Computed values

v2-sregTM run on WAl4 (P1), lead substituting for tungsten (PbW) (11-fold site), 1/6 substitution finished: density of states within about 0.4 eV of the Fermi energy = 0.296 states/eV per atom
AM05 run on ZrW2O8 (Pmn21), neutral tungsten-site vacancy (VW) (site 2 of 2), pure-element reservoirs, 44-atom supercell (remark: doubtful: it includes the strain energy of another functional's geometry) finished: E_form = 12.65 eV
HSE run on Pd3Zn2Al2 (R-3m) finished: density of states within about 0.2 eV of the Fermi energy = 0.200 states/eV per atom
rVV10 run on Ta4Pt (P-1) finished: density of states within about 0.4 eV of the Fermi energy = 0.776 states/eV per atom
r²SCAN run on Mg4VO5 (I4/m), (001) face, thickness t = 4.2 Å (remark: not the ground state) finished: ionization energy = 1.93 eV
HSE12s run on Hf2PtSe3Te3 (Cm) finished: calculated bandgap = 0.70 eV
HSEsol run on La4Ag3Sn (I4/mmm) finished: density of states within about 0.4 eV of the Fermi energy = 0.808 states/eV per atom
PET-OMat-S (machine-learned potential) run on Mn4Al3GaGe4 (I4mm) finished: isotropic aggregate V_S = 3.054 km s⁻¹, elastic-constant Debye temperature T_D = 411.9 K
r²SCAN run on Ca3AuIn3Ge2 (P-62m) finished: average volume per atom = 23.5 Å³/atom
HSE run on RbTmO2 (R-3m), (11-20) face, thickness t = 3.4 Å finished: maximum site-projected spin moment = 1.955 Bohr magnetons
mBEEF run on TaNb3C5 (Cm) finished: calculated bandgap = 0.00 eV
MACE-MPA-0 (machine-learned potential) run on Ni4Zn (I4/m), (100) face, thickness t = 8.3 Å finished: specific surface energy = 2.45 J m-2
HSEsol run on Ti4CN3 (P2/c), (010) face, thickness t = 12.0 Å finished: WF = 2.93 eV
GGA-PBEsol run on Sr2Ag2Ge (C2/c) finished: compression modulus = 47 GPa
GGA-PBEsol run on AgCu3Al6 (P3m1), zinc substituting for copper (ZnCu) (site 1 of 3), 1/12 substitution finished: energy of substitution = 1.04 eV
HSE run on In2AlAsSb2 (Pm), neutral indium-on-aluminum antisite defect (InAl) (next to 2 As and 2 Sb), pure-element reservoirs, 24-atom supercell finished: E_form = 0.15 eV